First-principles data

tetragonal germanium dioxide, uniaxial [001] strain of +2%
functional: AM05
strain energy: 4.498 meV atom⁻¹
longitudinal stress in uniaxial tension (+) or compression (−): 7.711 GPa

AsLa2P4Sc3 [Imm2], ε_biax = +1.6% in the (010) plane
functional: CHGNet 0.3.0 (machine-learned potential)
volume: 23.4 Å3/atom

AsCa3InO3 [P6_3/mmc]
functional: GGA-PBEsol
formation enthalpy: -1.66 eV per atom

ordered Au5Sn0.5Ge0.5 [P-1]
functional: r²SCAN
volume: 18.1 Å3/atom

InLaO [P4/nmm]
functional: GGA-PBEsol
a-axis lattice constant: 4.036 angstrom
lattice parameter c: 8.473 angstrom
density ρ: 6.491 g/cc
mean NN distance: 2.615 angstrom
mean La–neighbor distance (4 nearest neighbors): 2.346 angstrom

AgTi2Zn [I4/mmm]
functional: GGA-PBEsol
volume: 15.6 Å3/atom

Pt2Mo-type MoNi2 [Immm]
functional: RPA@r2SCAN
formation enthalpy: -0.03 eV per atom

CsK3Se4Zn2 [Cm]
functional: DFT-LDA
volume: 29.0 Å3/atom

SnGeAs2 [I-42d]
functional: HSE
volume: 25.2 Å3/atom

C4Hf2NbV [Cmmm], at the lattice parameters of VTa2NbC4
functional: HSE12s
electronic DOS in a window of about ±0.2 eV centered on the Fermi energy: 0.289 states/eV per atom

In2Al2P3Sb [Pmm2]
functional: GFN1-xTB (tight binding)
volume: 24.7 Å3/atom

magnesium phosphide (Mg3P2) [P-3m1]
functional: GGA-PBEsol
formation enthalpy: -0.65 eV per atom
experiment: Mg3P2 (Ia-3): formation enthalpy = -464.6 kJ/mol, or -0.9631 eV/atom (298 K, relative to white phosphorus)

Ba3Sr [P4/mmm]
functional: DFT-LDA
volume: 52.4 Å3/atom

TaTiW2 [F-43m]
functional: EAM (force field)
volume: 16.8 Å3/atom

KTlS5 [Cm]
functional: DFT-LDA
volume: 23.9 Å3/atom

ilmenite-type LiNbO3 [R-3], +2% biaxial strain in the (11-20) plane, other dimensions held
functional: LAK
theoretical direct band gap: 4.583 eV
experiment: unstrained LiNbO3 (R3c): smallest direct gap = 4.3 eV (single crystal, 298 K, direct transition)

Ca4Ru [Pm-3m]
functional: DFT-LDA
electronic DOS in a window of about ±0.2 eV centered on the Fermi energy: 0.987 states/eV per atom
isotropic shear modulus μ (Hill approximation): 17.74 GPa
VRH-averaged elastic modulus E: 45.77 GPa
C11: 72.64 GPa
C12: 18.14 GPa
C44: 13.22 GPa

Be3ZnSeTe3 [Pm], -1% biaxial strain in the (100) plane
functional: HSE
a-axis lattice constant: 6.946 angstrom
unit-cell parameter b: 3.946 angstrom
lattice parameter c: 6.873 angstrom
density ρ: 5.175 g/cc
mean NN distance: 2.368 angstrom
shortest Se nearest-neighbour distance: 2.298 angstrom

Cu2Te3Zr [C2/m], pressurized to 2 GPa
functional: HSEsol
volume: 23.5 Å3/atom

Ag2GeTe3 [Imm2]
functional: GGA-PBEsol
formation enthalpy: -0.02 eV per atom

MnPd2Pb [Fm-3m], +2.4% biaxial strain in the (001) plane, other dimensions held
functional: PBEsol+DMFT
maximum PM-phase persistent d-shell moment: 4.087 μ_B
largest unscreened (instantaneous) d-shell local moment: 4.152 μ_B

BaSe3 [C2/m]
functional: rev-vdW-DF2
remark: without LO-TO splitting
ω_max(Γ): 164 cm-1

indium(I) selenide (In2Se) [P-3m1], at the lattice parameters of In2Te
functional: r²SCAN
mean NN distance: 3.042 angstrom
average nearest-neighbor distance at the 6-coordinate Se site: 3.042 angstrom

ordered Cs0.2Rb0.8Cl [Immm]
functional: GGA-PBEsol
bulk modulus B: 16 GPa